Computed values

According to r2SCAN with hybrid band edges, GaN covered by a-Ba0.6Ti0.4O1.4 (remark: a learned potential made the glass; this method failed a lab check: barrier for electrons) has a conduction-band offset (Ba0.6Ti0.4O1.4 minus GaN) of 1.796 eV.

According to HSE06 with spin–orbit coupling, a Cd0.875Mg0.125Se0.25Te0.75/InSb heterostructure on a (110) InSb substrate (remark: this method failed a lab check: barrier for electrons) has a conduction-band offset (InSb minus Cd0.875Mg0.125Se0.25Te0.75) of -0.269 eV.